LiBr (space group F$\bar{4}$3m), iodine replacing bromine, site fraction 1/27; DFT (LDA) (remark: doubtful: it includes the strain energy of another functional's geometry); substitutional energy 0.64 eV